First-principles data

- hexagonal NaNbS₂ (space group P6̄m2, No. 187), -3% (0001) biaxial strain, out-of-plane dimension fixed: B1WC calculated direct gap Eg,dir 2.377 eV